- tetragonal La16MgPd15Sb32 (I-42m): r2SCAN+rVV10 volume per atom 25.7 Å³ per atom
- hexagonal B6Nb2Sc (P6/mmm): r2SCAN+rVV10 modulus of rigidity (G) 239 GPa, Young's modulus of elasticity 553 GPa
- orthorhombic CdPtSr (Pnma): r2SCAN+rVV10 enthalpy of formation -0.73 eV atom⁻¹
- monoclinic Ca2Fe7O11 (C2/m): r2SCAN maximum local magnetic moment 3.63 μB, saturation magnetisation μ_0M_s 0.00 T, energy gain of the FM state over the most stable alternative spin configuration -115 meV per magnetic atom
- monoclinic CdPd2Si (P2_1): r2SCAN enthalpy of formation -0.45 eV atom⁻¹
- olivine-type calcium thiosilicate: r2SCAN self-trapped hole level depth 0.89 eV, self-trapped hole (STH) binding energy 0.21 eV
- cubic LiMgPdSb (F-43m): r2SCAN+rVV10 net spin moment 0.00 μB per atom
- HfZr5C6 (C2/m), temperature: 1600: PET-MAD maximum minus minimum axial CTE (300–1600 K, uMLIP MD) 0.1 ppm/°C
- monoclinic Cr7Mg16N24Sb (Pm): r2SCAN volume per atom 12.0 Å³ per atom
- tetragonal GeSc3 (P4_2/n): r2SCAN elongation ratio of the Wulff shape 1, ECS flatness 1, Wulff area ratio A_{hkl}/A_total for the dominant form 27 %, area-weighted mean surface energy from the Wulff construction 1.306 J/m^2, energy of formation of a 5 nm nanocrystal -0.349 eV atom⁻¹, sphericity of the Wulff shape 0.96
- Pb2UO5 (P21/c): r2SCAN+rVV10 volume per atom 16.5 Å³ per atom
- AgSbSe2 (R-3m): HSE06 with spin-orbit coupling difference between the direct and fundamental band gaps (HSE06+SOC) 0.69 eV, E_g(HSE06) − E_g(HSE06+SOC) 0.04 eV